First-principles data

Calculations on the vacancy-vacancy pair (V(W)–V(W)) in 2H-WSe2 (2H polytype, experimental lattice constants, charge state 0) with r²SCAN (remark: such values missed their lab check, which had only other elements) yield a defect-induced change in the 3d binding energy of one selenium atom 0.7 Å from the center of the defect (initial-state model, relative to the perfect crystal) of 0.78 eV, a defect-induced change in the 3d binding energy of one selenium atom 2.0 Å from the center of the defect (initial-state model, relative to the perfect crystal) of 0.74 eV, a defect-induced change in the 4f binding energy of one tungsten atom 2.6 Å from the center of the defect (initial-state model, relative to the perfect crystal) of 0.19 eV, a defect-induced change in the 3d binding energy of one selenium atom 3.0 Å from the center of the defect (initial-state model, relative to the perfect crystal) of -0.78 eV, a defect-induced change in the 3d binding energy of one selenium atom 3.1 Å from the center of the defect (initial-state model, relative to the perfect crystal) of -0.64 eV and a defect-induced change in the 3d binding energy of one selenium atom 3.3 Å from the center of the defect (initial-state model, relative to the perfect crystal) of 0.10 eV.